Calculated properties

* TiIr on an AlN(0001) substrate: r2SCAN with HSE06 band edges (remark: this method failed its lab check) Schottky barrier Φn 2.81 eV, Schottky barrier Φp 2.80 eV
* TiSb on a 4H-SiC(000-1) substrate: r2SCAN with HSE06 band edges (remark: this method failed its lab check) Schottky barrier Φn 1.19 eV, Schottky barrier Φp 1.95 eV
* Ag/Si junction, Ag(111) on Si(111), with substitutional As on the Si site at the interface, 1.95 × 10¹⁴ atoms per square centimeter: DFT (r2SCAN) (remark: an idealized interface; this method failed its lab check) n-type Schottky barrier height 0.52 eV, Schottky barrier height to p-type material, φBp 0.26 eV
* C2/m TaSb2(10-1) on R-3m YOF(0001): r2SCAN+rVV10 with HSE06 band edges (remark: this method failed a lab check: a barrier's change between two metals on one substrate) Schottky barrier Φn 4.03 eV, Schottky barrier Φp 2.63 eV
* ZrNi₂Ga on an α-Ga₂O₃(0001) substrate: r2SCAN with HSE06 band edges (remark: this method failed its lab check) Schottky barrier Φn 0.06 eV, Schottky barrier Φp 4.56 eV
* amorphous ZrO2 on monolayer WS2: r2SCAN with hybrid band edges (remark: a learned potential made the glass; this method failed its lab check) electron injection barrier 1.363 eV, hole injection barrier 1.994 eV
* HfSi on H-terminated diamond(001): r2SCAN with HSE06 band edges (remark: this method failed its lab check) Schottky barrier Φn 4.67 eV, Schottky barrier Φp 0.63 eV
* Pt on N-terminated diamond(110): r2SCAN with HSE06 band edges (remark: this method failed its lab check) Schottky barrier Φn 2.02 eV, Schottky barrier Φp 3.28 eV
* Nb₅Sb₄ on a Ge(111) substrate: r2SCAN with HSE06 band edges (remark: this method failed its lab check) Schottky barrier Φn 0.62 eV, Schottky barrier Φp 0.04 eV
* Pm-3m Pd3Sn(110) on I41/amd TiO2(112): r2SCAN+rVV10 with HSE06 band edges (remark: this method failed a lab check: a barrier's change between two metals on one substrate) Schottky barrier Φn 0.26 eV, Schottky barrier Φp 3.33 eV
* NbSn₂ on a GaN(000-1) substrate: r2SCAN with HSE06 band edges (remark: this method failed its lab check) Schottky barrier Φn 2.19 eV, Schottky barrier Φp 0.96 eV
* film of hexagonal MgB₂(0001) on orthorhombic ZnGeN₂(100): r2SCAN+rVV10 with HSE06 band edges (remark: this method failed a lab check: a barrier's change between two metals on one substrate) Schottky barrier Φn 0.67 eV, Schottky barrier Φp 2.59 eV